Calculated properties

BaAgAsTe₃(110) surface (space group P2₁/m, monoclinic) (thickness t = 3.9 Å) was studied in DFT (PBEsol), where its conduction band minimum below the vacuum level equals 3.64 eV. A sheet of ordered HfS₁.₄Se₀.₆ was studied in DFT (PBEsol), where its conduction band minimum below the vacuum level equals 5.13 eV. Within vdW-DF-C09, Sr₂P₂O₇(110) surface (space group C2/m, monoclinic) (thickness t = 17.0 Å) is found to have a conduction band minimum below the vacuum level of 0.62 eV. A sheet of WTe₂ (space group P6̄m2, hexagonal) (3-layer) was studied in rev-vdW-DF2, where its conduction band minimum below the vacuum level equals 3.77 eV. Cs₂Rb₂HgBi₂(112̄0) surface (space group R3̄m, rhombohedral) (thickness t = 6.4 Å) was studied in HSE06 hybrid DFT, where its conduction band minimum below the vacuum level equals 1.51 eV. Within AM05, ordered InTe₀.₅S₀.₅(110) surface (space group Pmn2₁, orthorhombic) (thickness t = 15.6 Å) is found to have a conduction band minimum below the vacuum level of 4.16 eV. Within HSE06 hybrid DFT, the (100) surface of Rb2TiCl4Br2 (space group I4/mmm) (14.3 Å film) is found to have a conduction band minimum below the vacuum level of 4.38 eV. Within r2SCAN+D3(BJ), NaCaClBr₂(100) surface (space group Cmcm, orthorhombic) (thickness t = 8.2 Å) is found to have a conduction band minimum below the vacuum level of 2.23 eV. A sheet of Y₂CI₂ (space group P3̄m1, trigonal) (thickness 1 layer) was studied in MS1, where its conduction band minimum below the vacuum level equals 4.42 eV. Cu₂HfS₂Se(001) surface (space group C2/m, monoclinic) (thickness t = 13.3 Å) was studied in r2SCAN+SOC, where its conduction band minimum below the vacuum level equals 3.70 eV. Within DFT-LDA, a sheet of ordered Sn₀.₅Ge₀.₅SSe (space group Cm, monoclinic) (4-layer) (remark: doubtful) is found to have a conduction band minimum below the vacuum level of 5.43 eV. Within TM, a sheet of MnS₂ is found to have a conduction band minimum below the vacuum level of 5.59 eV. Within HISS, ordered Cd₀.₂Zn₀.₈Se₀.₄Te₀.₆(010) surface (space group Cm, monoclinic) (thickness t = 6.3 Å) is found to have a conduction band minimum below the vacuum level of 3.32 eV. A sheet of Bi5SbS3Te6 was studied in DFT-LDA (remark: doubtful), where its conduction band minimum below the vacuum level equals 4.79 eV. A (001) film of RbNaMgO₂ (approximately 9 Å thick, indexed in the ordered unit cell, with Tl on the outermost Rb sites) was studied in MVS, where its conduction band minimum below the vacuum level equals 1.74 eV. The (010) surface of SrS2 (space group C2/c) (4.5 Å film) was studied in DFT (PBEsol), where its conduction band minimum below the vacuum level equals 3.46 eV. The (101) surface of Rb2VCl4Br2 (space group I4/mmm) (11.5 Å film) was studied in mBEEF, where its conduction band minimum below the vacuum level equals 5.75 eV. Within HISS, the (10-11) surface of SrMn2F6 (space group P-31m) (10.5 Å film) is found to have a conduction band minimum below the vacuum level of 1.78 eV. The (010) surface of AuSnSbTe3 (space group P21/m) (4.3 Å film) was studied in r2SCAN meta-GGA, where its conduction band minimum below the vacuum level equals 4.03 eV. RbAg₃Se₂(100) surface (space group C2/m, monoclinic) (thickness t = 15.0 Å) was studied in SCAN+rVV10, where its conduction band minimum below the vacuum level equals 3.84 eV. MnSb₂O₆(112̄0) surface (space group P3̄1m, trigonal) (thickness t = 5.2 Å) was studied in HSE12s (remark: doubtful: the cell's symmetry or starting geometry may have kept it from a lower structure), where its conduction band minimum below the vacuum level equals 5.64 eV. CaTiF₆(100) surface (space group C2/m, monoclinic) (thickness t = 12.3 Å) was studied in HSEsol, where its conduction band minimum below the vacuum level equals 4.12 eV. Within HSE06 hybrid DFT, a (100) film of GdVO4 (about 7 Å thick, with S for the outermost O) is found to have a conduction band minimum below the vacuum level of 4.36 eV. Within r2SCAN meta-GGA, a (11-20) film of InAl₂NAs₂ (around 8 Å in thickness, indices relative to the ordered structure's axes) is found to have a conduction band minimum below the vacuum level of 4.31 eV.